Q: What does r2SCAN+rVV10 give for sodium trivanadate (NaV3O8) [#11]?
A: The magnetic moment is 0.0 μB/atom.

Q: What does DFT-r2SCAN give for ordered ScCd0.25Zn0.75 [#123]?
A: The magnetic moment is 0.0 μB/atom.

Task: estimate the DFT-r2SCAN result for the sodium copper selenide NaCu4Se3 [#123].
Answer: magnetic moment 0.0 μB/atom

Task: estimate the r2SCANh result for the bismuth copper iron oxide Bi2CuFeO6 [#146].
Answer: magnetic moment 0.3 μB/atom

Q: What does r2SCAN+rVV10 give for chalcopyrite AgInS2 [I-42d]?
A: The magnetic moment is 0.0 μB/atom.

Q: What does DFT-r2SCAN give for the scandium hafnium nitride ScHf3N4 [#221]?
A: The magnetic moment is 0.0 μB/atom.

Task: estimate the r2SCAN+U result for Na2MnTeO6 [#146] (remark: the magnetic order is undecided).
Answer: magnetic moment 0.3 μB/atom

Task: estimate the DFT-r2SCAN result for AsN9 [#14].
Answer: magnetic moment 0.0 μB/atom

Q: What does DFT-r2SCAN give for the molybdenum manganese boride Mo3MnB4 [#6]?
A: The magnetic moment is 0.0 μB/atom.

Task: estimate the DFT-r2SCAN result for ordered InSe0.75S0.25 [#186].
Answer: magnetic moment 0.0 μB/atom

Task: estimate the r2SCAN+rVV10 result for AgCuHgSiS4 [Pc].
Answer: magnetic moment 0.0 μB/atom

Q: What does r2SCAN+rVV10 give for Hg2ZnSe2S [#36]?
A: The magnetic moment is 0.0 μB/atom.